Simulation summary

- Zn4GeSi3N8 (space group P-4): LDA volume per atom 10 Å³ per atom
- PtNiO4 (space group C2/m), -2% isotropic strain within the (100) plane: rev-vdW-DF2 E_strain 10.92 meV atom⁻¹, ⟨σ∥⟩ (tension positive) -8.204 GPa